{"compound": "BaSrS2", "space_group": "P63/mmc", "method": "r2SCAN+rVV10", "rate of change of the band gap with pressure [meV/GPa]": -23.9, "calculated slope of Eg versus the natural logarithm of volume [eV]": 1.18, "calculated slope of the minimum direct gap vs. ln(V/V0) [eV]": 1.03, "bulk modulus (K) [GPa]": 49.2}
{"compound": "C8H6AgN3", "space_group": "P21/c", "method": "r2SCAN+rVV10", "rate of change of the band gap with pressure [meV/GPa]": -141, "calculated slope of Eg versus the natural logarithm of volume [eV]": 2.15, "bulk modulus (K) [GPa]": 15.3}
{"compound": "Na2CaHgSb2", "space_group": "Pmc21", "method": "r2SCAN+rVV10", "rate of change of the band gap with pressure [meV/GPa]": 57.7, "calculated slope of Eg versus the natural logarithm of volume [eV]": -2.01, "calculated slope of the minimum direct gap vs. ln(V/V0) [eV]": -2.07, "bulk modulus (K) [GPa]": 34.8}
{"compound": "Cs4IrO4", "space_group": "C2/m", "method": "DFT (r2SCAN)", "rate of change of the band gap with pressure [meV/GPa]": -26.1, "calculated slope of Eg versus the natural logarithm of volume [eV]": 0.65, "calculated slope of the minimum direct gap vs. ln(V/V0) [eV]": 0.40, "d(log moment)/d(log volume)": 0.06, "bulk modulus (K) [GPa]": 24.8}
{"compound": "La2HfO5", "space_group": "Cmcm", "method": "DFT (r2SCAN)", "rate of change of the band gap with pressure [meV/GPa]": 2.9, "calculated slope of Eg versus the natural logarithm of volume [eV]": -0.37, "calculated slope of the minimum direct gap vs. ln(V/V0) [eV]": 0.21, "bulk modulus (K) [GPa]": 127}
{"compound": "BiAuS2", "space_group": "R-3m", "method": "r2SCAN+rVV10", "rate of change of the band gap with pressure [meV/GPa]": 94.6, "calculated slope of Eg versus the natural logarithm of volume [eV]": -4.13, "calculated slope of the minimum direct gap vs. ln(V/V0) [eV]": -4.02, "bulk modulus (K) [GPa]": 43.7}
{"compound": "KAuBr2Cl2", "space_group": "C2/c", "method": "r2SCAN+rVV10", "rate of change of the band gap with pressure [meV/GPa]": -71.6, "calculated slope of Eg versus the natural logarithm of volume [eV]": 1.20, "calculated slope of the minimum direct gap vs. ln(V/V0) [eV]": 0.72, "bulk modulus (K) [GPa]": 16.8}
{"compound": "Cs5FeO4", "space_group": "P21/c", "method": "r2SCAN+U+rVV10", "rate of change of the band gap with pressure [meV/GPa]": 176, "calculated slope of Eg versus the natural logarithm of volume [eV]": -4.65, "calculated slope of the minimum direct gap vs. ln(V/V0) [eV]": -4.68, "d(log moment)/d(log volume)": 0.01, "bulk modulus (K) [GPa]": 26.4}
{"compound": "Nb2RuPtSn2", "space_group": "I-42d", "method": "DFT (r2SCAN)", "rate of change of the band gap with pressure [meV/GPa]": 0.7, "calculated slope of Eg versus the natural logarithm of volume [eV]": -0.13, "calculated slope of the minimum direct gap vs. ln(V/V0) [eV]": 0.15, "bulk modulus (K) [GPa]": 172}
{"compound": "Hf2Sb2S7", "space_group": "Imm2", "method": "r2SCAN+rVV10", "rate of change of the band gap with pressure [meV/GPa]": -13.2, "calculated slope of Eg versus the natural logarithm of volume [eV]": 0.11, "calculated slope of the minimum direct gap vs. ln(V/V0) [eV]": 0.64, "bulk modulus (K) [GPa]": 8.1}
{"compound": "Sr4Zr4O11", "space_group": "Pm", "method": "DFT (r2SCAN)", "rate of change of the band gap with pressure [meV/GPa]": -0.2, "calculated slope of Eg versus the natural logarithm of volume [eV]": 0.03, "calculated slope of the minimum direct gap vs. ln(V/V0) [eV]": 1.03, "bulk modulus (K) [GPa]": 138}
{"compound": "V9S8", "space_group": "P1", "method": "DFT (r2SCAN)", "rate of change of the band gap with pressure [meV/GPa]": -29.0, "calculated slope of Eg versus the natural logarithm of volume [eV]": 1.87, "calculated slope of the minimum direct gap vs. ln(V/V0) [eV]": 1.55, "d(log moment)/d(log volume)": 1.46, "bulk modulus (K) [GPa]": 64.4}
{"compound": "half-Heusler ErAuSn", "method": "DFT (r2SCAN)", "remark": "4f levels left out", "rate of change of the band gap with pressure [meV/GPa]": 8.0, "calculated slope of Eg versus the natural logarithm of volume [eV]": -0.75, "calculated slope of the minimum direct gap vs. ln(V/V0) [eV]": -8.32, "bulk modulus (K) [GPa]": 93.8}
{"compound": "AgCrO2F2", "space_group": "P21/m", "method": "r2SCAN+U", "rate of change of the band gap with pressure [meV/GPa]": -2.4, "calculated slope of Eg versus the natural logarithm of volume [eV]": 0.17, "calculated slope of the minimum direct gap vs. ln(V/V0) [eV]": 0.17, "d(log moment)/d(log volume)": -1.55, "bulk modulus (K) [GPa]": 70.7}
{"compound": "KCoP3O9", "space_group": "P-6c2", "method": "r2SCAN+U", "rate of change of the band gap with pressure [meV/GPa]": -4.0, "calculated slope of Eg versus the natural logarithm of volume [eV]": 0.27, "calculated slope of the minimum direct gap vs. ln(V/V0) [eV]": 0.28, "d(log moment)/d(log volume)": -0.01, "bulk modulus (K) [GPa]": 68.5}
{"compound": "Na2SrMnV2O8", "space_group": "P21/c", "method": "r2SCAN+U", "rate of change of the band gap with pressure [meV/GPa]": -78.0, "calculated slope of Eg versus the natural logarithm of volume [eV]": 5.57, "calculated slope of the minimum direct gap vs. ln(V/V0) [eV]": 5.47, "d(log moment)/d(log volume)": -0.03, "bulk modulus (K) [GPa]": 71.4}